DFT results

| formula | case | method | remark | Bader charge on I in the ground state [e] | Bader charge on core-ionised I, counting the hole's positive charge [e] | increase in the adsorbate's Bader electron population with the core hole (an overestimate of the charge transfer) |
|---|---|---|---|---|---|---|
| clean (111) surface of rhodium | I atom (bonded to Ti, and to 2 Rh of the surface) of intact adsorbed TiI4, surface coverage 1.01 nm⁻² | r2SCAN on r2SCAN+rVV10 geometries | partly dissociated, with a bond stretched by over 18%; at best metastable, as a reacted form is lower | -0.29 | 0.00 | 0.82 |